DFT results

Within r2SCAN+rVV10, the reaction BuSH → SBu* + H* (by S-H scission, on the surface's metal atoms; BuSH = butanethiol) on W(110) + (2×1)-O(3-fold hollow) at θ = 1/2 (1.13 nm² of surface per supercell) is found to have a q_Bader of the reacting W atom at the transition state of 0.47 e, a q_Bader of the reacting S atom at the transition state of -0.21 e and a q_Bader of the reacting H atom at the transition state of 0.03 e. The reaction Si-H* + SiCl4 → Si-SiCl3* + HCl (ligand exchange on a hydrogen-ended surface) on Si(111) slab whose topmost Si atoms each carry one H (simulation box cross-sectional area: 1.15 nm2) was studied in rev-vdW-DF2//r2SCAN+rVV10 (remark: not checked against measurements), where its reactant adsorption energy (negative if bound) equals -0.31 eV, its overall reaction energy ΔE (isolated reactants → isolated products) equals 0.39 eV, its ΔE from infinitely separated reactants to infinitely separated products for the best of the sites tested equals 0.34 eV, its ΔE (separated reactants → adsorbed products, before desorption) equals 0.19 eV and its desorption energy of the gas-phase product equals 0.20 eV. Within DFT-r2SCAN, interstitial O in amorphous In-Ga-Zn oxide (In:Ga:Zn = 2:3:1) (charge 0, as a peroxide ion, with O bonded to Ga at 1.93 Å, In at 2.18 Å, In at 2.41 Å, and O bonded to Ga at 2.04 Å, Ga at 2.25 Å) (remark: a learned potential made the glass) is found to have an O–O bond length of 1.479 Å, a wavenumber of the highest harmonic normal mode of the defect in a frozen host of 883 cm⁻¹ and a ⟨q_Bader⟩ of those O atoms of -0.72 e. an extra P atom in amorphous TiN (relaxed from the largest voids, mean over sites) was studied in RPBE on r2SCAN geometries (remark: not checked against measurements; a learned potential made the glass), where its solution energy relative to bulk P equals -0.24 eV. Within PBE0-D3(BJ), the gas-phase reaction AlEt2 → AlEt + Et is found to have a reactant Al-C distance to the leaving group of 1.980 Å, a summed Wiberg-Mayer bond order to the departing ligand of 0.86, a compliance-based force constant of the bond that breaks of 195 N/m, a Bader charge of the leaving ligand in the reactant of -0.74 e and a bond snapping energy (electronic, unrelaxed fragments) of 222 kJ/mol. Within PBEsol on r2SCAN+rVV10 geometries, a free-standing (201) slab of antipolar orthorhombic (Pbca) ZrO2 with 8 cation layers (indexed in a 10.1 × 5.3 × 5.1 Å basis, double-sided H2O adsorption, 3 per side per 75 Å² cell) (remark: the same calculation in r2SCAN+rVV10 missed its lab check) is found to have a surface energy (mean of both faces, relative to the crystal and free H2O at 0 K) of 0.43 J/m2 and an average adsorption energy E_ads per H2O molecule, referenced to the clean slab (negative if favourable) of -1.589 eV. Within HISS, interstitial H near the interface of amorphous HfO2 on amorphous InGaZn4O7 (6.4 Å into the amorphous InGaZn4O7 from interface 2, bonded to 1 O at charge +1, bonded to 1 Ga at charge -1) (remark: one site in one model; the same calculation in HSE06 missed its lab check) is found to have a defect effective U parameter centered on charge state 0 of -4.02 eV. the gas-phase dissociative ionization e⁻ + WSF → WF⁺ + S + 2 e⁻ was studied in CCSD(T)//ωB97X-D3(BJ) (remark: not checked against measurements), where its thermochemical threshold at 0 K equals 13.69 eV. the reaction Rh(CH2CHCH2)3* → Rh(CH2CHCH2)2(CH2CHCH)* + H* on Rh(111) precovered with 3.8 NH per nm² (1.57 nm² cell) was studied in RPBE//rev-vdW-DF2 (remark: the reactant is unbound in this method, so this means little), where its Ea from the adsorbed reactant equals 1.08 eV. [MoO3(C3H4O3)]²⁻ dissolved in water (trigonal bipyramidal, singlet, ligand bound by 1 alcohol O and 1 carboxyl O; ligand, in any protonation state: L-lactate) was studied in ωB97M-V/SMD//B3LYP-D4 with 12 explicit outer waters, where its total outer-water charge (IAO) equals -0.52 e. The reaction SiH2CH3* + H* → SiH2* + CH4(g) (elimination from an adsorbed fragment; the group's CH3 leaves with the other site's H) at the two atoms of one dimer (Ge-SiH2CH3 and Ge-H) on Si(001)-(2×1) with all other surface sites capped by H (slab model with a 2.36 nm² lateral cell) was studied in ωB97M-V//r2SCAN+rVV10 with a CCSD(T) cluster correction (remark: not checked against measurements), where its energy barrier equals 2.78 eV. Within PBE0-D3(BJ), gaseous ReCl2 is found to have a d_Re-Cl (central atom-ligand bond) of 2.277 Å, an IAO net atomic charge on the central rhenium atom of 0.94 e and a Bader charge of the central Re atom of 1.17 e.